a-SiO<sub>2</sub> (4.1 OH/nm²), reaction O-H* + Ru(EtCp)2 → O-Ru(EtCp)* + EtCpH (Ru(EtCp)2 = bis(ethylcyclopentadienyl)ruthenium) at a full inhibitor layer of butyltrihydroxysilane (bound by Si(nBu)(OH)3 + H* → SiC4H11O2* + H2O; 2.8 per nm²), less one molecule per cell,, 1.45 nm² cell, gas at 10 Pa / transition-state theory on ωB97M-V//r2SCAN+rVV10 (remark: not checked against measurements; one patch of a glass that a learned potential made; the separated products may be too high; the slab has a lower form; with estimated vibrations) / Arrhenius activation energy of desorption of the gaseous product (250 °C): 0.86 eV / log10 of the rate constant of desorption of the gaseous product in s⁻¹ (250 °C): 9.4
second transition state for Zr–O bond cleavage in Zr(OH)<sub>2</sub>F-OZr(OH)<sub>3</sub> (ZrO<sub>2</sub> cluster model) by HF in aqueous solution, 3 further explicit waters, etchant at 1 mol/L, a path on which the metal first binds the new group; at this point: Zr-O breaks / ωB97M-V/SMD//B3LYP-D4 / Zr-O Wiberg bond order (bond to the leaving group): 0.06 / intrinsic atomic orbital charge on the central Zr: 1.85 e / intrinsic atomic orbital charge on the leaving O: -0.69 e
MoC (P-6m2), vacancy-mediated aluminum diffusion, on C's site, paired with a vacancy of C / RPBE on r2SCAN geometries (remark: not checked against measurements; an upper bound; activation energies built on it missed their lab check) / migration barrier (within the (001) plane): 2.10 eV / upper bound on the migration barrier (in all three dimensions): 4.49 eV / top of the highest hop in which the guest moves (above the lowest guest-vacancy pair): 0.88 eV
the reaction Ir(C2H4)2(Cp)* → Ir(cyclo[CCHCHCHCH])(C2H4)2* + H* on Si-terminated IrSi(011) (axes b < a < c) / rev-vdW-DF2 (remark: this method puts whole depositions too far uphill; an adsorbed state has a lower form, perhaps behind a barrier) / reaction energy (each species adsorbed separately): -1.45 eV
lone molybdenum atom on a free-standing one-layer 1H-MoS<sub>2</sub> membrane with a small pore of two neighbouring missing S columns, where it lands / r2SCAN+rVV10 / Bader charge of Mo: 0.65 e / Hirshfeld moment of Mo: 0.00 μB / net spin moment: 0 μB / shortest Mo-S distance: 2.37 Å / shortest Mo-Mo distance: 2.46 Å
(10-10) face of beta-Si<sub>3</sub>N<sub>4</sub> carrying 4.5 NH<sub>2</sub> and 4.5 NH groups per square nanometer, etch step (*N)3Si(NH2) + HF(g) + NH3(g) → (*N)3SiF + NH3(g) + NH3(g) (HF replacing NH2, with NH3 as the proton's relay), 1.32 nm² cell / transition-state theory on HSE06-D3(BJ)//r2SCAN+rVV10 with a ωB97M-V cluster correction (remark: r2SCAN+rVV10 missed its lab check on barriers) / log10 of the rate constant of crossing the barrier in s⁻¹ (from an intermediate, 25 °C): 0.7 / log10 of the rate constant of crossing the barrier in s⁻¹ (from an intermediate, 250 °C): 6.5 / log10 of the rate constant of crossing the barrier in s⁻¹ (from an intermediate, 600 °C): 9.7
surface reaction cyclo[CCH(O)CHCHCHCH<sub>2</sub>](ads) → cyclo[CCH(O)CHCHCHCH](ads) + H(ads) on Rh(211) / harmonic transition-state theory on RPBE//rev-vdW-DF2 / log10 of the forward rate constant in s⁻¹ (200 °C): 5.9 / log10 of the forward rate constant in s⁻¹ (300 °C): 7.2 / log10 of the forward rate constant in s⁻¹ (400 °C): 8.2 / log10 of the backward rate constant in s⁻¹ (300 °C, per site at unit coverages): 3.7
zinc-blende GeSi, platinum-for-germanium substitution (Pt<sub>Ge</sub>), ordered model, neutral, 1e20 defects/cm³ / PBEsol (partly with r2SCAN force constants) + T-matrix and Boltzmann transport (remark: the same calculation in r2SCAN missed its lab check; rough, as its electronic state depends on the k-points; the real, disordered material conducts heat much less well; rough, as an atom is too loosely held to be harmonic; the force constants are rough) / lattice thermal conductivity at 300 K (free paths limited by boundaries to 20 nm): 6.49 W/(m K) / lattice thermal conductivity at 300 K (free paths limited by boundaries to 100 nm): 11.5 W/(m K) / lattice thermal conductivity at 300 K (free paths limited by boundaries to 1000 nm): 15.2 W/(m K)